Simulation summary

Q: What does ωB97M-V/SMD//B3LYP-D4 give for neutral hydrolysis in water of the Si–C linkage in SiF<sub>3</sub>–CH<sub>2</sub>OH (cluster model of a low-k film as made or after plasma exposure) (pure water, 3 explicit water molecules added, via the associative pathway) (remark: this method missed its lab check)?
A: The ΔG of the reactant complex vs. separated reactants (25 °C) is 18.3 kJ/mol, the first transition-state free energy with respect to infinitely separated reactants (silicon–oxygen bond formation and hydrogen transfer, 25 °C) is 47.5 kJ/mol, the G<sub>rel</sub> of the intermediate (adduct, 25 °C, separated reactants as reference) is 8.7 kJ/mol, the Gibbs energy of the second transition state relative to the separated reactants, Si–O forms, Si–C breaks and H transfer, 25 °C is 131.5 kJ/mol and the Gibbs free energy change from the separated reactants to the product complex at 25 °C is -92.3 kJ/mol.

Q: What does G0W0@ωB97X-D3(BJ)//ωB97X-D3(BJ) give for gaseous Fe(cod) (name: (1,5-cyclooctadiene)iron) (remark: not checked against measurements; spin-contaminated)?
A: The ionization energy of occupied level 1, counted from the highest, degenerate levels grouped is 5.8 eV, the ionization energy of occupied level 2, counted from the highest, degenerate levels grouped is 6.1 eV, the ionization energy of occupied level 3, counted from the highest, degenerate levels grouped is 6.8 eV, the ionization energy of occupied level 4, counted from the highest, degenerate levels grouped is 6.9 eV, the ionization energy of occupied level 5, counted from the highest, degenerate levels grouped is 7.8 eV and the ionization energy of occupied level 6, counted from the highest, degenerate levels grouped is 8.7 eV.

Q: What does r2SCAN+rVV10//rev-vdW-DF2 give for the surface reaction Al(CH<sub>3</sub>)Cl(a) → AlCl(a) + CH<sub>3</sub>(a) on Al-terminated Al<sub>3</sub>Ta(110) with C preadsorbed at 9.3 atoms nm⁻² (A = 1.4 nm²) (remark: the same calculation in rev-vdW-DF2 missed its lab check on clean surfaces' barriers; the layer has a lower arrangement that the search missed; the surface itself rearranges; the search may have missed a lower arrangement of the layer; may include a further rebuilding of the surface; the clean surface was searched harder than the layer; only an estimate, as no saddle converged)?
A: The coverage-induced shift of the transition-state energy from its clean-surface value, both relative to the gas phase is -1.72 eV.

Task: estimate the ωB97X-D3(BJ) result for the reactant complex of the gas-phase protolysis RuCl4 + (CH3)3CNH2 → Ru((CH3)3CNH)Cl3 + HCl (singlet) (remark: spin-contaminated).
Answer: q<sub>Hirshfeld</sub> (first reactant fragment) -0.23 e and absolute value of the total spin population summed over the first reactant's atoms 0.01

Task: estimate the LDA on r2SCAN+rVV10 geometries result for a free-standing HfO<sub>2</sub> slab (parent phase: monoclinic P21/c, orientation: (001), cation layers: 6) (2×1 lateral cell (53 Å²), no adsorbates, 2 substitutional Al at Hf sites and 1 V_O, dopants in the subsurface cation layer) (remark: not checked against measurements).
Answer: reaction energy for Al doping from corundum with monoclinic HfO<sub>2</sub> as the by-product 0.871 eV per Al and dopant-induced shift in the vacuum-level step ΔE<sub>vac</sub> (dopant side minus far side) 0.54 eV

Task: estimate the rev-vdW-DF2 result for the reaction (CH3)3CNH2* → CH3C(CH2)(CH3)NH2* + H* on Ru(0001) precovered with 2.9 tmm per nm² (1.02 nm² cell, tmm: trimethylenemethane) (remark: this method missed its lab check on clean surfaces' barriers).
Answer: E<sub>a</sub> from the adsorbed reactant 0.94 eV and apparent activation barrier, referenced to the gas-phase reactant 0.56 eV

Task: estimate the HSE06 on r2SCAN geometries result for an In atom (bonded to 7 O at 2.16 to 2.49 Å) in In-Zn-O in the amorphous phase (In:Zn at. ratio 1:2) (quenched sample no. 3, free of defects) (remark: such values missed their lab check, which had only other elements; a learned potential made the glass).
Answer: C_Q(¹¹⁵In) 123 MHz

Q: What does G0W0@ωB97X-D3(BJ)//ωB97X-D3(BJ) give for gaseous IrF(CO)3 (name: tricarbonylfluoroiridium) (remark: not checked against measurements)?
A: The ionization energy of occupied level 7, counted from the highest, degenerate levels grouped is 13.3 eV, the ionization energy of occupied level 8, counted from the highest, degenerate levels grouped is 15.7 eV, the ionization energy of occupied level 9, counted from the highest, degenerate levels grouped is 16.4 eV, the ionization energy of occupied level 10, counted from the highest, degenerate levels grouped is 17.3 eV, the ionization energy of occupied level 11, counted from the highest, degenerate levels grouped is 17.5 eV and the ionization energy of occupied level 12, counted from the highest, degenerate levels grouped is 18.3 eV.

Q: What does rev-vdW-DF2 give for Mo((CH3)3CN)2Cl2 adsorbed on Mo(110) precovered with 11.4 O per nm² (A = 1.75 nm²) (remark: this method missed its lab check on clean surfaces; the layer rearranges into a higher form than its reference, and a lower one may exist; it may split as it lands; the layer has a lower arrangement that the search missed)?
A: The E<sub>ads</sub> (negative if bound) is -2.02 eV.

Q: What does LAK on r2SCAN geometries give for an O atom (bonded to 1 In, 1 Ga and 1 Zn; 3.18 Å from the defect) at interstitial H (charge -1; as H on metal; nearest metals Ga at 1.7 Å, Zn at 1.7 Å, Ga at 2.5 Å, In at 3.5 Å and In at 3.6 Å) in a-In–Ga–Zn–O with cation ratio In:Ga:Zn = 2:3:1 (remark: such values missed their lab check; a learned potential made the glass; usually not the lowest form at this charge; includes a lasting rearrangement of the glass)?
A: The ¹⁷O quadrupolar coupling constant C_Q is 4.86 MHz.

Q: What does r2SCAN-D4//ωB97X-D3(BJ) give for the MoF<sub>4</sub>I···AlFI<sub>2</sub> product complex formed by gas-phase ligand exchange between MoF<sub>5</sub> and AlI<sub>3</sub> (multiplicity: doublet) (remark: not checked against measurements)?
A: The ΔH(298 K) relative to separated reactants is -187.7 kJ/mol.

Q: What does r2SCAN ΔSCF give for Bi on Ge's site next to interstitial F in diamond-cubic Ge (Fd-3m) (at the measured lattice, charge 0, atom: F with 4 Ge at 1.94 to 2.51 Å, part of the defect) (remark: such values missed their lab check, which had only other elements; one k-point can split like atoms by about 0.3 eV)?
A: The F 1s core-level shift with respect to the fluorine interstitial in the -1 charge state is 1.33 eV, the initial-state contribution to the F 1s core-level shift relative to interstitial F in charge state -1 is 1.19 eV and the final-state relaxation contribution to the F 1s BE shift (reference: F interstitial at charge -1) is 0.14 eV.

Task: estimate the r2SCAN molecular dynamics result for the recoil ejection of Al(NH2) from the surface of AlN(10-10) with one NH<sub>2</sub> on each top Al and one H on each top N (17.25 eV center-of-mass recoil of Al(NH<sub>2</sub>) along the outward normal, with its Al atom 2.49 Å below the highest atom and 3 Al-N bonds to the substrate, cell area 0.93 nm², T = 0 K, one trajectory).
Answer: ΔE<sub>pot</sub>(t = 62.3 fs) 11.51 eV, ΔE<sub>pot</sub>(t = 78.66 fs) 12.84 eV and ΔE<sub>pot</sub>(t = 94.94 fs) 11.83 eV

Task: estimate the r²SCAN result for S bound to the Ni vacancy in Ni<sub>2</sub>Si (Pnma) (energetically most favorable Ni site, S adjacent to 8 Ni, one Si atom leaving its site to form the antisite Si_Ni).
Answer: lowest of the three local vibrational mode energies of S (host atoms fixed) 33 meV, S LVM energy (middle of 3 modes, fixed host) 33 meV and energy of the highest of the three local vibrational modes of S in a frozen host lattice 45 meV

Task: estimate the r2SCAN on HSE06 geometries result for Ga on Zr's site next to Sc on Zr's site in monoclinic ZrO2 (P21/c) (charge -1, spin 1/2, about C1 symmetry, nucleus: O with 1 Ga at 1.92 Å and 2 Zr at 2.03 to 2.15 Å, 2.73 Å from the atom with the most spin) (remark: this charge is never the stable one; in a test radical the isotropic part was over 25% off the all-electron value).
Answer: ¹⁷O Fermi contact term -5.37 MHz and ¹⁷O anisotropic hfi parameter (A∥ − a)/2 -5.29 MHz

Q: What does DD-PBE0 on r2SCAN geometries give for an extra Ca atom in amorphous LaAlO3 (Fermi level at mid-gap) (remark: not checked against measurements; a learned potential made the glass)?
A: The most stable charge state is 2 e.